First-principles data

ordered SnS₀.₂₅Se₀.₇₅ [No. 6], at the lattice parameters of Ge₄SSe₃; rVV10; mean distance to the nearest neighbour: 2.715 Å; mean distance from the Sn site to its 3 nearest neighbours: 2.736 Å
La2FeScO6 [R-3], +3% uniaxial strain along [0001], other dimensions held; DFT-PBE (remark: doubtful: the cells may be in different spin or electronic states, so their differences needn't come from the stated change); mean distance to the nearest neighbour: 2.079 Å; shortest distance from La to its first shell of neighbours: 2.397 Å; longest distance from La to its first shell of neighbours: 2.397 Å
Ga4AlP5 [R3m], +2.25% shear strain between [11-20] and [1-100]; DFT-r2SCAN; mean distance to the nearest neighbour: 2.352 Å; shortest distance from Al to its first shell of neighbours: 2.353 Å; longest distance from Al to its first shell of neighbours: 2.369 Å
calcite-type ScBO₃ [No. 167], (112̄0) in-plane biaxial strain of +2%, no out-of-plane cell relaxation; DFT-PBE; mean distance to the nearest neighbour: 1.549 Å; shortest distance from B to its first shell of neighbours: 1.393 Å; longest distance from B to its first shell of neighbours: 1.396 Å
Mo₆GaAs [No. 200], at the lattice parameters of Mo₆GaSb; DFT-PBE; mean distance to the nearest neighbour: 2.591 Å; mean distance from the As site to its 12 nearest neighbours: 2.818 Å
Hf5Nb [Pmm2], on the lattice of Ti5Nb; DFT-PBEsol; mean distance to the nearest neighbour: 2.672 Å; mean distance from the Hf site to its first shell of neighbours: 2.893 Å
GeO₂ [No. 70]; DFT-PBEsol (remark: doubtful); mean distance to the nearest neighbour: 1.748 Å; lattice constant b: 10.27 Å; mean distance from the Ge site to its 4 nearest neighbours: 1.753 Å
PtGe [No. 216], at the lattice parameters of SnGe; DFT-PBE; mean distance to the nearest neighbour: 2.691 Å; mean distance from the Pt site to its 4 nearest neighbours: 2.691 Å
ScAgZr₂O₆ [No. 121], at the lattice parameters of ScAgTi₂O₆; DFT-PBEsol; mean distance to the nearest neighbour: 2.032 Å; mean distance from the Zr site to its 6 nearest neighbours: 1.978 Å
Fe₂CoMn [No. 123], at the lattice parameters of Fe₂CoPd; DFT-PBEsol; mean distance to the nearest neighbour: 2.501 Å; mean distance from the Mn site to its 12 nearest neighbours: 2.629 Å
SrNb2C2 [P2/m], -3% biaxial strain in the (001) plane, other dimensions held; DFT-r2SCAN; mean distance to the nearest neighbour: 2.201 Å; shortest distance from Sr to its first shell of neighbours: 2.889 Å; longest distance from Sr to its first shell of neighbours: 3.714 Å
HfPbCSn [No. 156], at the lattice parameters of GePbCSn; DFT-PBE; mean distance to the nearest neighbour: 2.442 Å; mean distance from the Hf site to its first shell of neighbours: 3.052 Å